reaction Rh(MeCp)* → Rh(cyclo[C(CH2)CHCHCHCH])* + H* on Rh(211)
functional: rev-vdW-DF2
remark: this method puts whole depositions too far uphill
reaction energy for separately adsorbed reactants and products: -0.37 eV